Simulation summary

Within PBEsol, SrPt2Ag3 (P6/mmm) is found to have a basal-plane ρλ of 17.43 10⁻¹⁶ Ω m², a ρλ figure of merit for c-axis transport of 10.44 10⁻¹⁶ Ω m², a νH of 0.323, a vL (polycrystal) of 3.905 km/s, a transverse elastic wave velocity in the polycrystal of 1.998 km/s and a θD^el of 247.1 K. Al (Fm-3m) (-2.4% uniaxial strain along [111]) was studied in PBEsol, where its basal-plane ρλ equals 4.817 10⁻¹⁶ Ω m² and its ρλ figure of merit for c-axis transport equals 5.245 10⁻¹⁶ Ω m². Within PBEsol, PtAu3 (#123) is found to have a basal-plane ρλ of 8.388 10⁻¹⁶ Ω m² and a ρλ figure of merit for c-axis transport of 10.52 10⁻¹⁶ Ω m². Within r2SCAN, Au3In (I4/mmm) is found to have a basal-plane ρλ of 9.086 10⁻¹⁶ Ω m² and a ρλ figure of merit for c-axis transport of 10.92 10⁻¹⁶ Ω m². Y3Ag2In (#123) was studied in PBEsol, where its basal-plane ρλ equals 18.04 10⁻¹⁶ Ω m², its ρλ figure of merit for c-axis transport equals 18.79 10⁻¹⁶ Ω m², its νH equals 0.316, its vL (polycrystal) equals 4.014 km/s, its transverse elastic wave velocity in the polycrystal equals 2.080 km/s and its θD^el equals 240.9 K. BaGa3Si (#107) was studied in PBEsol, where its basal-plane ρλ equals 17.53 10⁻¹⁶ Ω m², its ρλ figure of merit for c-axis transport equals 87.02 10⁻¹⁶ Ω m², its νH equals 0.218, its vL (polycrystal) equals 4.438 km/s, its transverse elastic wave velocity in the polycrystal equals 2.666 km/s and its θD^el equals 316.9 K. Within PBEsol, CdCuZn2 (P4/mmm) is found to have a basal-plane ρλ of 10.23 10⁻¹⁶ Ω m², a ρλ figure of merit for c-axis transport of 11.81 10⁻¹⁶ Ω m² and a νH of 0.380. Ba3Li2Zn (#123) was studied in PBEsol, where its basal-plane ρλ equals 18.18 10⁻¹⁶ Ω m², its ρλ figure of merit for c-axis transport equals 18.23 10⁻¹⁶ Ω m², its νH equals 0.227, its vL (polycrystal) equals 2.668 km/s, its transverse elastic wave velocity in the polycrystal equals 1.586 km/s and its θD^el equals 156.6 K. TiPtCu2 (#123) was studied in r2SCAN, where its basal-plane ρλ equals 6.735 10⁻¹⁶ Ω m² and its ρλ figure of merit for c-axis transport equals 9.330 10⁻¹⁶ Ω m². CdHfZn (#107) was studied in r2SCAN, where its basal-plane ρλ equals 9.547 10⁻¹⁶ Ω m² and its ρλ figure of merit for c-axis transport equals 24.95 10⁻¹⁶ Ω m². HfZrGeP (R3m) was studied in r2SCAN, where its basal-plane ρλ equals 15.23 10⁻¹⁶ Ω m² and its ρλ figure of merit for c-axis transport equals 22.24 10⁻¹⁶ Ω m². TaMoCN (#160) (in the TaNbCN lattice) was studied in PBEsol, where its basal-plane ρλ equals 7.216 10⁻¹⁶ Ω m² and its ρλ figure of merit for c-axis transport equals 33.56 10⁻¹⁶ Ω m².